SOGGA predicts that a neutral Ta vacancy (site 2 of 2) in Ta3PbS6 (P6_3/mcm, No. 193) (supercell size: 40 atoms, reference: pure elements) (remark: doubtful: it includes the strain energy of another functional's geometry) has an energy of formation of 5.10 eV.

mBEEF gives Sn2TiTe5Se (Cm, No. 8) (remark: doubtful: it includes the strain energy of another functional's geometry) a formation energy of -0.30 eV/atom.

PET-OMat-S+D3(BJ) (machine-learned potential) predicts that a neutral As vacancy in CsAgSiAs2 (C2/m, No. 12) (supercell size: 30 atoms, reference: pure elements) has an energy of formation of 1.82 eV.

GGA-PBEsol predicts that the (11-20) surface of Mg2Ag3In (P-3m1) (7.0 Å film) has a computed bandgap energy of 0.00 eV.

rMS-RPBEl predicts that S incorporated on the Br sublattice in ThBrCl (P2_1/m, No. 11) (1 in every 8 substituted) (remark: doubtful: it includes the strain energy of another functional's geometry) has a substitution energy E_sub of -0.13 eV.

HSE predicts that La8Al2Ge (C2/m, No. 12) has a density of electronic states g(E) within roughly 0.4 eV on either side of the Fermi level of 0.793 states/eV per atom.

HISS predicts that the (001) surface of Cs2MnSnTe4 (Fddd) (12.7 Å film) has a magnetic moment per atom of 0.62 μB/atom.

rVV10 predicts that InSb3S2Te4 (P1, No. 1) has a volume per atom of 31.5 Å3/atom.

PET-MAD-S 1.6 (machine-learned potential) gives Sr3CaZr4O12 (Pm) an energy of mixing ΔE_mix (reference states: SrZrO3 and CaZrO3, both in space group Pnma) of 6.723 meV atom⁻¹.

r²SCAN gives H substituting for O (next to 2 Ga and 1 Ta) in wolframite-type GaTaO4 (P2/c) (1 in 16) a substitution energy E_sub of 5.67 eV.

GGA-PBEsol gives Fe incorporated on the Ir sublattice in Ir2Rh7 (P-31m, No. 162) (1 in every 6 substituted) a substitution energy E_sub of -0.03 eV.

r²SCAN predicts that Al incorporated on the Zn sublattice (site 3 of 4) in Cd3Zn4SSe6 (Cm, No. 8) (1 in every 12 substituted) has a lattice parameter a of 13.72 Å, a lattice parameter b of 4.110 Å, a unit cell dimension c of 12.46 Å, an average distance from the dopant site to its 4 nearest neighbors of 2.435 Å and a volume change per atom of 1.143 %.